DFT results

bare Mo(110), surface Mo atom (bonded to 10 Mo, and to N of the adsorbate; 0.1 Å above the adsorbate-free surface's top heavy atom; one of 2 alike) beside intact adsorbed NH2, coverage 0.89 per nm² by RPBE ΔSCF on r2SCAN+rVV10 geometries -> core-level Mo 3d5/2 binding energy (from the Fermi level, calibrated to one measured line) 227.80 eV, core-level Mo 3d5/2 binding-energy shift (relative to the substrate's own line) -0.10 eV